Calculated properties

We ran r2SCAN meta-GGA on C (space group Fd-3m) (in shear on (110) along [001], other stresses relaxed) (remark: not checked against measurements) and found that its critical engineering shear strain at the stress peak is 19.2 %. We ran RPBE on cubic RuAl (space group Pm-3m) (pure shear stress on the (123) plane in the [11-1] direction) (remark: not checked against measurements; in r2SCAN an instability sets in before the peak) and found that its critical engineering shear strain at the stress peak is 24.5 %. When cubic Ta (space group Im-3m) (pure shear stress on the (110) plane in the [001] direction) is calculated with DFT (PBEsol) (remark: not checked against measurements; in r2SCAN an instability sets in before the peak), the critical engineering shear strain at the stress peak is 35 %. We ran r2SCAN meta-GGA on Cu (space group Fm-3m) (in shear on (001) along [100], other stresses relaxed) (remark: not checked against measurements) and found that its critical engineering shear strain at the stress peak is 11.2 %. We ran RPBE on InP (space group F-43m) (in shear on (111) along [1-10], other stresses relaxed) (remark: not checked against measurements) and found that its critical engineering shear strain at the stress peak is 33.4 %. We ran DFT (PBEsol) on trigonal SiO2 (space group P3121) (α-quartz phase, sheared on the (10-11) plane in the [-12-10] direction, remaining stresses relaxed to zero) (remark: not checked against measurements; the functionals may not fail in the same way; the indices depend on the axes' setting, which may be turned 180° about c from the usual one) and found that its critical engineering shear strain at the stress peak is 35 %. When SrTiO3 (space group Pm-3m) (cubic perovskite structure, in shear on (110) along [1-10], other stresses relaxed) is calculated with DFT (PBEsol) (remark: not checked against measurements; in r2SCAN the structure is unstable, or nearly so, even before it's strained; earlier instabilities weren't tested), the critical engineering shear strain at the stress peak is 31.5 %. We ran RPBE on TaN (space group P-6m2) (WC-type structure, in shear on (10-10) along [0001], other stresses relaxed) (remark: not checked against measurements) and found that its critical engineering shear strain at the stress peak is 15 %. When trigonal La2O3 (space group P-3m1) (A-type structure, in shear on (10-11) along [-12-10], other stresses relaxed) is calculated with RPBE (remark: not checked against measurements; the indices depend on the axes' setting, which may be turned 180° about c from the usual one), the critical engineering shear strain at the stress peak is 37 %. When cubic TiN (space group Fm-3m) (pure shear stress on the (110) plane in the [001] direction) is calculated with DFT (PBEsol) (remark: not checked against measurements; in r2SCAN an instability sets in before the peak), the critical engineering shear strain at the stress peak is 42 %. We ran DFT (PBEsol) on HfO2 (space group P21/c) (baddeleyite structure, axes a < b < c, β = 100°, in shear on (011) along [100], other stresses relaxed) (remark: not checked against measurements; the functionals may not fail in the same way) and found that its critical engineering shear strain at the stress peak is 14 %. We ran r2SCAN meta-GGA on Ti (space group P63/mmc) (in shear on (10-10) along [-12-10], other stresses relaxed) (remark: not checked against measurements; in r2SCAN the structure is unstable, or nearly so, even before it's strained; sensitive to the electronic smearing; earlier instabilities weren't tested) and found that its critical engineering shear strain at the stress peak is 10.5 %.